Task: estimate the r2SCAN result for MgMn3Al2Ge2 (P-4m2).
Answer: D_calc 5.29 g/cm^3, atomization energy per atom 3.40 eV/atom and density of states at the Fermi level 0.422 per eV per atom

Task: estimate the r2SCAN result for CsAgF₆ (Pa3̄).
Answer: D_calc 4.08 g/cm^3, energy above the convex hull of competing phases -42 meV atom⁻¹ and atomization energy per atom 2.61 eV/atom

Q: What does r2SCANh give for LaTaTcO₆ (F4̄3m)?
A: The D_calc is 7.07 g/cm^3 and the energy above the convex hull of competing phases is 122 meV atom⁻¹.

Task: estimate the r2SCAN result for InGa₂Ge₃ (Imm2).
Answer: D_calc 5.65 g/cm^3, energy above the convex hull of competing phases 104 meV atom⁻¹, atomization energy per atom 3.18 eV/atom and density of states at the Fermi level 0.22 per eV per atom

Q: What does r2SCAN+rVV10 give for LaW₂As₅ (P2₁/c)?
A: The D_calc is 8.71 g/cm^3, the energy above the convex hull of competing phases is 90 meV atom⁻¹, the atomization energy per atom is 4.99 eV/atom and the density of states at the Fermi level is 0.25 per eV per atom.

Task: estimate the r2SCAN result for Fe₉Si (P4/mmm).
Answer: D_calc 7.59 g/cm^3, energy above the convex hull of competing phases 44 meV atom⁻¹, atomization energy per atom 4.73 eV/atom and density of states at the Fermi level 0.53 per eV per atom
In the lab, Fe0.9Si0.1 (disordered bcc solid solution, Im-3m) shows a density of 7.55 g/cm³ (298 K, approximate value).

Task: estimate the r2SCAN result for D022-Mn₃Ge (I4/mmm).
Answer: D_calc 7.12 g/cm^3, atomization energy per atom 3.54 eV/atom and density of states at the Fermi level 0.547 per eV per atom

Q: What does r2SCAN give for BaCu₄N₂ (P1)?
A: The D_calc is 6.40 g/cm^3, the energy above the convex hull of competing phases is 147 meV atom⁻¹, the atomization energy per atom is 4.03 eV/atom and the density of states at the Fermi level is 0.34 per eV per atom.

Q: What does r2SCAN+U give for Cr₂O₂(BO₃) (C2/c)?
A: The D_calc is 4.52 g/cm^3, the energy above the convex hull of competing phases is 24 meV atom⁻¹ and the density of states at the Fermi level is 0.35 per eV per atom.

Q: What does r2SCAN+rVV10 give for CoFeSe3 (P21/m)?
A: The D_calc is 6.05 g/cm^3, the energy above the convex hull of competing phases is 73 meV atom⁻¹, the atomization energy per atom is 3.91 eV/atom and the density of states at the Fermi level is 0.46 per eV per atom.

Q: What does r2SCAN+U give for TiRuOsO₆ (P4₂nm)?
A: The D_calc is 7.54 g/cm^3, the energy above the convex hull of competing phases is 46 meV atom⁻¹ and the density of states at the Fermi level is 0.20 per eV per atom.

Task: estimate the r2SCAN result for Y₃Ni₆N (Cm).
Answer: D_calc 7.08 g/cm^3, energy above the convex hull of competing phases 87 meV atom⁻¹, atomization energy per atom 5.09 eV/atom and density of states at the Fermi level 0.63 per eV per atom

Task: estimate the r2SCAN result for RaAg₂Au₄ (Pmn2₁).
Answer: D_calc 13.03 g/cm^3, energy above the convex hull of competing phases 34 meV atom⁻¹, atomization energy per atom 3.32 eV/atom and density of states at the Fermi level 0.28 per eV per atom

Task: estimate the r2SCAN result for SrCa₄Si₂ (I4̄m2).
Answer: D_calc 2.09 g/cm^3, energy above the convex hull of competing phases 20 meV atom⁻¹, atomization energy per atom 3.23 eV/atom and density of states at the Fermi level 0.13 per eV per atom

Q: What does r2SCAN give for Gd₂MoO₅ (Cm)?
A: The D_calc is 7.47 g/cm^3, the energy above the convex hull of competing phases is 18 meV atom⁻¹ and the atomization energy per atom is 6.66 eV/atom.

Task: estimate the r2SCAN result for NaSc(CO3)2 (R-3).
Answer: D_calc 2.83 g/cm^3 and atomization energy per atom 5.98 eV/atom

Q: What does r2SCAN+rVV10 give for Ag₅PO₄ (P2)?
A: The D_calc is 7.43 g/cm^3, the energy above the convex hull of competing phases is 40 meV atom⁻¹, the atomization energy per atom is 4.04 eV/atom and the density of states at the Fermi level is 0.05 per eV per atom.

Q: What does r2SCAN give for A15 Nb₃Ge?
A: The D_calc is 8.56 g/cm^3, the atomization energy per atom is 6.13 eV/atom and the density of states at the Fermi level is 1.34 per eV per atom.
As measured, Nb3Ge (Pm-3n) has a density of 8.47 g/cm³ (β-W type, X-ray density).

Task: estimate the r2SCAN+U result for CoRh₃O₆ (I4₁/amd).
Answer: D_calc 6.57 g/cm^3, energy above the convex hull of competing phases 55 meV atom⁻¹ and density of states at the Fermi level 0.37 per eV per atom

Q: What does r2SCAN+rVV10 give for Hg4SiO4 (I41/a)?
A: The D_calc is 9.57 g/cm^3, the energy above the convex hull of competing phases is 53 meV atom⁻¹ and the atomization energy per atom is 3.32 eV/atom.

Q: What does r2SCAN give for Pt₃RhO₅ (Pm)?
A: The D_calc is 11.44 g/cm^3, the energy above the convex hull of competing phases is 65 meV atom⁻¹, the atomization energy per atom is 4.67 eV/atom and the density of states at the Fermi level is 0.35 per eV per atom.

Task: estimate the r2SCAN+rVV10 result for GeSi₂P₄ (C2/m).
Answer: D_calc 2.74 g/cm^3, energy above the convex hull of competing phases 64 meV atom⁻¹ and atomization energy per atom 4.07 eV/atom

Task: estimate the optB86b-vdW result for GaSbS₃ (Pnma).
Answer: D_calc 4.23 g/cm^3 and energy above the convex hull of competing phases 28 meV atom⁻¹

Q: What does r2SCAN give for ZrNbMn₃Zn (P3̄m1)?
A: The D_calc is 7.25 g/cm^3, the atomization energy per atom is 4.00 eV/atom and the density of states at the Fermi level is 0.80 per eV per atom.